At the transition-state theory on r²SCAN+rVV10 level, the reaction Si-O + HCl → Si-Cl + H-O of one molecule with one Si-O bond in amorphous-phase Si4O5N2 (attacked Si centre linked to 3 O and 1 N, at one 1.64 Å bond selected for a low-lying TS and product, leaving O shared by 2 Si at an angle of 94°) (remark: not checked against measurements; a learned potential made the glass; no tunnelling or back reaction) shows a common logarithm of the preexponential factor A in s⁻¹ (T = 25 °C, zero-point contribution included) of 11.6, a decadic logarithm of the rate coefficient in s⁻¹ for a molecule in the site neighbouring the bond at 400 °C of 7.8, a log10 of the reaction rate per bond in s⁻¹ at 400 °C, in equilibrium with the gas at 1 bar of 4.5, a common logarithm of the preexponential factor A in s⁻¹ (T = 400 °C, zero-point contribution included) of 11.7, a decadic logarithm of the rate coefficient in s⁻¹ for a molecule in the site neighbouring the bond at 900 °C of 9.5 and a log10 of the reaction rate per bond in s⁻¹ at 900 °C, in equilibrium with the gas at 1 bar of 4.9. According to transition-state theory on r²SCAN+rVV10, the reaction Si-C + HCl → Si-Cl + H-C of one molecule with one Si-C bond in a-SiC:H with 42 at.% H (modeled as Si40C44H60) (at one 1.89 Å Si–C bond chosen for a low-energy product, with the attacked Si bonded to 4 C and the leaving C bonded to 1 H and 3 Si at 84°, 113° and 116° to the bond) (remark: not checked against measurements; the glass is a bond-switching model; no tunnelling or back reaction) has a common logarithm of the preexponential factor A in s⁻¹ (T = 900 °C, zero-point contribution included) of 13.2. According to transition-state theory on r²SCAN+rVV10, the reaction Ge-Ge + H2 → Ge-H + H-Ge of one molecule with one Ge-Ge bond in amorphous-phase GeSe (attack at Ge bearing 3 Se and 1 Ge, leaving Ge bearing 2 Se and 2 Ge at 101°, 113° and 127° to the reacting bond, one 2.7 Å bond chosen for low transition-state energy) (remark: not checked against measurements; a learned potential made the glass; other bonds change too; no tunnelling or back reaction) has a common logarithm of the preexponential factor A in s⁻¹ (T = 900 °C, zero-point contribution included) of 13.4. At the transition-state theory on r²SCAN+rVV10 level, the reaction Ga-O + H2 → Ga-H + H-O of one molecule with one Ga-O bond in amorphous-phase Ga2O3 (one scissile bond of 1.79 Å selected for a low-lying transition state, with 4 O around the target Ga and 2 Ga around the leaving O, whose other bond is at 103° to it) (remark: not checked against measurements; a learned potential made the glass; other bonds change too; reducing the cations instead may be far more favourable; no tunnelling or back reaction) shows a common logarithm of the preexponential factor A in s⁻¹ (T = 25 °C, zero-point contribution included) of 10.6, a common logarithm of the preexponential factor A in s⁻¹ (T = 400 °C, zero-point contribution included) of 10.7 and a common logarithm of the preexponential factor A in s⁻¹ (T = 900 °C, zero-point contribution included) of 10.6. At the transition-state theory on r²SCAN+rVV10 level, the reaction Si-O + H2 → Si-H + H-O of one molecule with one Si-O bond in regular-density glassy SiO2 (structure created by bond switching) (one scissile bond of 1.64 Å selected for a low-lying transition state, with 4 O around the target Si and 2 Si around the leaving O, whose other bond is at 129° to it) (remark: not checked against measurements; the glass is a bond-switching model; no tunnelling or back reaction) shows a common logarithm of the preexponential factor A in s⁻¹ (T = 25 °C, zero-point contribution included) of 11.2, a decadic logarithm of the rate coefficient in s⁻¹ for a molecule in the site neighbouring the bond at 400 °C of -4.7, a log10 of the reaction rate per bond in s⁻¹ at 400 °C, in equilibrium with the gas at 1 bar of -8.8, a common logarithm of the preexponential factor A in s⁻¹ (T = 400 °C, zero-point contribution included) of 11.1, a decadic logarithm of the rate coefficient in s⁻¹ for a molecule in the site neighbouring the bond at 900 °C of 1.9 and a log10 of the reaction rate per bond in s⁻¹ at 900 °C, in equilibrium with the gas at 1 bar of -2.2. According to transition-state theory on r²SCAN+rVV10, the reaction Si-C + CH3OH → Si-OCH3 + H-C of one molecule with one Si-C bond in amorphous SiOCN containing 11 atomic percent hydrogen (modeled as Si40O40N18C10H14) (one 1.98 Å Si–C bond selected for low transition-state and low product energies, attacked Si with 2 O, 1 N and 1 C neighbours, leaving C with 2 H and 2 Si neighbours at 97°, 109° and 140° to the bond) (remark: not checked against measurements; the glass is a bond-switching model; no tunnelling or back reaction) has a common logarithm of the preexponential factor A in s⁻¹ (T = 900 °C, zero-point contribution included) of 14.0. According to transition-state theory on r²SCAN+rVV10, the reaction Si-O + HBr → Si-Br + H-O of one molecule with one Si-O bond in amorphous silicon oxycarbide with 9% C and no H (modelled as Si42C10O64) (at one 1.68 Å bond picked for a low transition state, with the attacked Si bonded to 3 O and 1 C, and the leaving O to 2 Si at an angle of 125° to the bond) (remark: not checked against measurements; the glass is a bond-switching model; no tunnelling or back reaction) has a common logarithm of the preexponential factor A in s⁻¹ (T = 900 °C, zero-point contribution included) of 11.4.